Compound, Space group, Functional, Remark, Highest phonon wavenumber at q = 0 (without LO–TO splitting) [cm^-1]
ZrVAs, I4/mmm, PBEsol, without LO-TO splitting, 309